Q: What does DFT (r2SCAN) give for Co interstitial migration in hafnium diboride (space group P6/mmm, no. 191) (remark: not checked against measurements)?
A: The E_m in the (001) plane is 1.79 eV, the migration barrier in all three dimensions is 2.22 eV, the energy cost of the true interstitial over the most stable form, where it replaces a host atom on its site is 1.39 eV and the migration barrier for purely interstitial diffusion, without occupying a host lattice site is 0.40 eV.

Task: estimate the DFT (PBEsol) result for migration of the In(Be)–V(Be) pair in wurtzite beryllium monoxide (path: the lowest for long-range travel within one plane, charge -1) (remark: not checked against measurements).
Answer: diffusion barrier 2.04 eV

Task: estimate the PBEsol on r2SCAN geometries result for vacancy-mediated Ge diffusion in IrAl (space group Pm-3m, no. 221) (replacing iridium, with an iridium-site vacancy as its partner) (remark: not checked against measurements; an upper bound; activation energies built on it missed their lab check).
Answer: migration barrier in all three dimensions 4.44 eV and energy of the highest solute–vacancy exchange transition state above the lowest-energy solute–vacancy pair 1.11 eV

Q: What does DFT (PBEsol) give for migration of the Mo(Au)–V(Au) pair in gold (path: the lowest for long-range travel)?
A: The diffusion barrier is 1.56 eV.